Calculated properties

formula; symmetry; measured; theory; remark; result
F4̄3m BeSe (110) with a Cc Cu₂SiS₃ (010) overlayer; -; -; r²SCAN+rVV10; -; "work of separation (WoS) 1.38 J m⁻²; closest atomic contact across the interface 2.08 Å; interfacial dipole 0.485 eV"
Ru₃Ir–amorphous Al₂O₃ interface; -; -; r²SCAN; a learned potential made the glass; "separated-electrode WF 4.57 eV; rigid work of separation 1.64 J m⁻²"
tetragonal CuMnZr₄; P4/mmm; -; r²SCAN; -; E_form -0.06 eV per atom
P63/mmc MoS2(0001) on Fm-3m LiI(100), fit 2; -; -; r²SCAN+rVV10; -; "work of separation (WoS) 0.231 J m⁻²; closest atomic contact across the interface 3.63 Å; interfacial dipole 0.193 eV"
W/InAlP₂ (110); -; -; r²SCAN with HSE06 band edges; "this method failed a lab check: a barrier's change between two contacts on one III–V crystal; this method failed a lab check: a barrier's change between two nitrides or other such compounds on Si or Ge"; "n-type Schottky barrier height 0.839 eV; p-type Schottky barrier height 1.39 eV"
P-6m2 NbN(10-11) on C2/m MnPS3(001); -; -; r²SCAN+rVV10 with HSE06 band edges; this method failed a lab check: a barrier's change between two metals on one substrate; "n-type Schottky barrier height 0.861 eV; p-type Schottky barrier height 2.13 eV"
(0001) rhombohedral ordered Bi₂Se₁.₅S₁.₅ surface; R3m; -; r²SCAN+rVV10; -; γ_surf 0.15 J m⁻²
LuCoSn; Pnma; -; r²SCAN; -; "Wad on MgO(001) (r2SCAN) 0.41 J m⁻²; interfacial excess energy per unit area in contact with MgO(001) at the r²SCAN level 1.85 J m⁻²; wetting ratio on MgO(001) (r2SCAN) 0.17"
trigonal In₃La₉O₂; P3̄m1; -; r²SCAN; -; mass of Mg taken up in step 1 relative to initial sample mass 7.5 %
P4₁2₁2 TeO₂ (110) with a P6₃/mcm Ti₅Si₃ (0001) overlayer; -; -; r²SCAN+rVV10; -; "closest atomic contact across the interface 1.74 Å; interfacial dipole -0.649 eV"
Fm-3m NbN(100) on P212121 ZnO2H2(001); -; -; r²SCAN+rVV10 with HSE06 band edges; this method failed a lab check: a barrier's change between two metals on one substrate; "n-type Schottky barrier height 0.871 eV; p-type Schottky barrier height 4.05 eV"
P6₃mc BeO (112̄0) with a Pm3̄n V₃Ge (110) overlayer; -; -; r²SCAN+rVV10; -; "closest atomic contact across the interface 1.93 Å; interfacial dipole 0.268 eV"
2D heterostructure WTe₂/PtSe₂; -; -; r²SCAN+rVV10 with HSE06 band edges; this method failed a lab check: barrier for holes; valence band offset ΔEv (positive if lower in WTe₂) -0.996 eV
GaAs₁₋ₓSbₓ (x = 0.375)–In₀.₂₅Al₀.₁₂₅Ga₀.₆₂₅As heterointerface, coherently strained to (001)-oriented In₀.₁₂₅Al₀.₈₇₅As; -; -; HSE06 + SOC; -; "conduction band offset ΔEc (positive if lower in GaAs₀.₆₂₅Sb₀.₃₇₅) -0.210 eV; valence band offset ΔEv (positive if lower in In₀.₂₅Al₀.₁₂₅Ga₀.₆₂₅As) 0.493 eV; calculated Eg(GaAs₀.₆₂₅Sb₀.₃₇₅) 0.827 eV; calculated Eg(In₀.₂₅Al₀.₁₂₅Ga₀.₆₂₅As) 1.11 eV"
orthorhombic LaCaI₅; Cmcm; -; r²SCAN+rVV10; -; E_form -1.77 eV per atom
2D heterostructure LaOCl/MoₓW₁₋ₓSe₂ (x = 0.25); -; -; r²SCAN+rVV10 with HSE06 band edges; this method failed a lab check: barrier for holes; valence band offset ΔEv (positive if lower in LaOCl) 2.75 eV
P6̄m2 NbN (101̄0) with a Pnma NiGe (001) overlayer; -; -; r²SCAN+rVV10; -; "work of separation (WoS) 2.02 J m⁻²; closest atomic contact across the interface 1.92 Å; work function of NiGe minus that of NbN -1.03 eV"
Si–Ge heterointerface, coherently strained to (001)-oriented Si; -; "the interface of Ge with Si: conduction band offset = 0.16 eV (in size, average, amorphous or crystalline overlayers on (111), photoemission); the interface of Si with Ge: valence band offset = 0.39 eV (Ge's edge is the higher, (001) face, Ge deposited by CVD on (001) Si, probably not pseudomorphic, reverse-bias capacitance)"; HSE06 + SOC; -; "conduction band offset ΔEc (positive if lower in Si) 0.392 eV; valence band offset ΔEv (positive if lower in Ge) -1.06 eV; calculated Eg(Si) 1.12 eV; calculated Eg(Ge) 0.455 eV"
AlₓGa₁₋ₓAs (x = 0.0625)–InₓAl₁₋ₓP (x = 0.75) heterointerface, coherently strained to (110)-oriented GaAs; -; -; HSE06 + SOC; -; "conduction band offset ΔEc (positive if lower in Al₀.₀₆₂₅Ga₀.₉₃₇₅As) 0.127 eV; valence band offset ΔEv (positive if lower in In₀.₇₅Al₀.₂₅P) 0.422 eV; calculated Eg(Al₀.₀₆₂₅Ga₀.₉₃₇₅As) 1.38 eV; calculated Eg(In₀.₇₅Al₀.₂₅P) 1.93 eV"
GaAs0.75P0.25/AlAs0.3125P0.6875 on AlAs0.5P0.5(001); -; -; HSE06 + SOC; -; "conduction band offset ΔEc (positive if lower in GaAs₀.₇₅P₀.₂₅) -0.447 eV; valence band offset ΔEv (positive if lower in AlAs₀.₃₁₂₅P₀.₆₈₇₅) 0.816 eV; calculated Eg(GaAs₀.₇₅P₀.₂₅) 1.67 eV; calculated Eg(AlAs₀.₃₁₂₅P₀.₆₈₇₅) 2.04 eV"
I-42d ZnSiAs2(110) on Ia-3 Gd2O3(110); -; -; r²SCAN+rVV10 with HSE06 band edges; 4f levels left out; "valence band offset ΔEv (positive if lower in Gd₂O₃) 3.33 eV; conduction band offset ΔEc (positive if lower in Gd₂O₃) -0.366 eV"
I4₁/a SrMoO₄ (001) with a Pm3̄m SrTiO₃ (100) overlayer; -; -; r²SCAN+rVV10; -; "work of separation (WoS) 1.20 J m⁻²; closest atomic contact across the interface 2.20 Å; interfacial dipole 0.925 eV"
P6₃/mmc Ru (101̄1) with a Cmc2₁ MoP₂ (010) overlayer, fit 3; -; -; r²SCAN+rVV10; -; "work of separation (WoS) 3.87 J m⁻²; closest atomic contact across the interface 2.23 Å; work function of MoP₂ minus that of Ru -0.0561 eV"
Pm-3m Ba3SnO(110) on R3m MoS2(0001); -; -; r²SCAN+rVV10; -; "closest atomic contact across the interface 3.05 Å; interfacial dipole -2.94 eV"